Simulation summary

Formula & Symmetry & System & Functional & Remark & Result \\
\hline
ordered In₀.₅Al₀.₅N & R-3m & under biaxial strain of +3.6% in the (0001) plane & PBEsol & - & average volume per atom 11 A^3/atom \\
Ba2SF2 & P-3m1 & - & PET-MAD-S 1.6+D3(BJ) (machine-learned potential) & - & average volume per atom 25 A^3/atom \\
Sn₆SiO₈ & F-43m & [110]–[001] shear strain: +1.12% & DD-r2SCANH+SOC & - & theoretical direct band gap 3.313 eV \\
Li₄BaN₂ & I4₁/amd & - & PET-OMAD-S (machine-learned potential) & doubtful & κ_l,avg (300 K) 6.448 W/(m·K); phonon thermal conductivity κ_ph in the plane normal to c at 300 K 8.588 W/(m·K); phonon thermal conductivity along the c-axis at 300 K 2.168 W/(m·K); κ_l,avg (300 K, no isotope scattering) 6.604 W/(m·K) \\
Sc2AuIn & P4/mmm & - & PBEsol & - & single-crystal elastic constant C33 106.1 GPa; single-crystal elastic constant C44 56.75 GPa; direction-averaged ω_p 4.125 eV; free-carrier plasma energy in the ab plane 3.863 eV; ħω_p,c 4.604 eV; direction-averaged resistivity scaling figure of merit (ρ_0λ) 14.02 10⁻¹⁶ Ω m² \\
LuTaS₄ & P2/c & - & PBEsol & - & lowest Γ-point phonon frequency excluding acoustic modes (imaginary reported as negative) 65.85 cm⁻¹ \\
NbFeCoSi & F-43m & - & BEEF-vdW & - & DOS within ~0.2 eV of E_F 0.293 states/eV per atom; ⟨v_F⟩ 2.457 10⁵ m/s; spin polarization near E_F 90.78 %; modulus of rigidity (Hill average) 77.14 GPa; modulus of elasticity (Hill average) 206.9 GPa; single-crystal elastic constant C11 290.0 GPa \\
Al5P4Sb & Imm2 & - & r2SCAN+D4 & - & reciprocal of the direction-averaged inverse hole effective mass 0.347 m_e \\